DFT results

formula & symmetry & system & functional & remark & result & experiment \\
\hline
Ba$_4$Ti$_2$PtO$_{10}$ & Cmce, #64 & neutral H in an interstitial position ($\mathrm{H_{i}}$), relative to the pure elements, supercell of 34 atoms & GGA-PBE & doubtful: it includes the strain energy of another functional's geometry & ΔE$_f$ 0.68 eV & - \\
Pd5Al3 & Pbam & neutral Pd vacancy (next to 5 Al and 7 Pd), 32-atom cell & LAK & - & electronic density of states near the Fermi level (within about 0.4 eV) 0.309 states/eV per atom & - \\
Pb$_6$TeS$_2$Se$_3$ & Cm, #8 & - & r²SCAN & - & theoretical density 7.572 g/cc; average nearest-neighbour interatomic distance 2.913 Å; a-axis length 17.25 Å; lattice parameter b 4.265 Å; c lattice constant 10.70 Å; conventional-cell β 111.3 degrees & - \\
In$_2$AsSb & P3m1, #156 & neutral native Sb interstitial ($\mathrm{Sb_{i}}$), calculated in a cell of 36 atoms & HSE & - & calculated highest occupied to lowest unoccupied eigenvalue gap 0.105 eV; largest atomic spin magnetic moment 0.162 Bohr magnetons & - \\
NaSbSe2 & C2/m & - & GGA-PBEsol & - & calculated energy band gap 0.58 eV & NaSbSe2 (Fm-3m): band gap 1.3 eV (298 K, approximate) \\
CdZn$_2$S$_3$ & P3m1, #156 & neutral Zn-site vacancy ($\mathrm{V_{Zn}}$) (site 2 of 4), relative to the pure elements, supercell of 36 atoms & GGA-PBE & - & ΔE$_f$ 4.15 eV & - \\
Sc4SeTeS4 & - & sheet & r²SCAN & doubtful & E$_{vac}$ − E$_{CBM}$ 4.92 eV & - \\
B1 HfC & - & (001) face, 13.9 Å thin film & PET-OMat-S (machine-learned potential) & - & E$_{surf}$ 1.72 J m-2 & HfC (phase not stated): mean surface energy 1.825 J/m² (1773 K, multiphase equilibrium) \\
Sr$_3$P$_4$ & Fdd2, #43 & (010) face, 4.3 Å thin film & r²SCAN & - & E$_{vac}$ − E$_{CBM}$ 1.67 eV & - \\
Mo$_3$TlTe$_3$ & P6$_3$/m, #176 & (0001) face, 9.2 Å thin film & GGA-PBE & - & calculated energy band gap 0.17 eV & - \\
TiGeO$_4$ & Cmmm, #65 & - & r²SCAN & - & calculated widest gap in the density of states around E$_F$ 1.689 eV; calculated highest occupied to lowest unoccupied eigenvalue gap 1.689 eV & - \\
In3Ga2N5 & Cm & - & DFT-LDA & doubtful: it includes the strain energy of another functional's geometry & formation energy per atom -0.35 eV atom⁻¹ & - \\
Cd$_3$ZnSe$_4$ & P3m1, #156 & (11$\bar{2}$0) face, 6.3 Å thin film & DFT-LDA & - & E$_{vac}$ − E$_{CBM}$ 4.15 eV & - \\
SnGe$_3$Te$_4$ & R3m, #160 & - & PET-OMAD-S (machine-learned potential) & - & ΔH$_{mix}$ relative to GeTe (R3m) and SnTe (R3m) 18.28 meV atom⁻¹ & - \\
IrPt & P4/mmm, #123 & - & r²SCAN & - & c-axis resistivity scaling figure of merit (ρ$_{0λ}$) 3.541 10⁻¹⁶ Ω m² & - \\
CdAs$_2$ & I4$_1$22, #98 & neutral H in an interstitial position ($\mathrm{H_{i}}$), supercell of 24 atoms, under arsenic-rich conditions & PET-OMAD-S (machine-learned potential) & - & ΔE$_f$ 0.75 eV & - \\
Hf$_3$Nb$_5$N$_8$ & Pmm2, #25 & substitutional As impurity at the N site ($\mathrm{As_{N}}$) (site 2 of 4), 1 of 16 replaced & MACE-MPA-0 (machine-learned potential) & - & energy of substitution 5.18 eV & - \\
ZrTa$_2$ & I4/mmm, #139 & (100) face, 8.4 Å thin film & WC & - & WF 3.01 eV & - \\
BiSb$_3$SeTe$_5$ & Cm, #8 & neutral Te-site vacancy ($\mathrm{V_{Te}}$) (site 4 of 5), relative to the pure elements, supercell of 30 atoms & r²SCAN & doubtful: it includes the strain energy of another functional's geometry & ΔE$_f$ 1.44 eV & - \\
CoI$_2$ & - & two-dimensional (2D) nanosheet & optB86b-vdW & - & net magnetization 0.92 μ_B/atom & - \\
FeB-type ZrSi & - & - & r²SCAN & - & electronic density of states near the Fermi level (within about 0.2 eV) 0.249 states/eV per atom & - \\
Na3VO4 & I-42m & (100) surface, 10.0 Å film & GGA-PBEsol & - & average nearest-neighbour interatomic distance 1.904 Å; separation of the film's two opposite outermost atomic planes 8.977 Å; minimum distance between any two atoms 1.697 Å & - \\
Hg$_2$ZnSTe$_2$ & Imm2, #44 & neutral Zn-site vacancy ($\mathrm{V_{Zn}}$), calculated in a cell of 30 atoms & GGA-PBEsol & - & average nearest-neighbor outward relaxation at the defect site -0.035 Å; maximum host-atom displacement 0.316 Å & - \\
Co & - & (0001) film, about 12 Å thick, with Ru for the outermost Co & GGA-PBE & - & net magnetization 0.94 μ_B/atom & - \\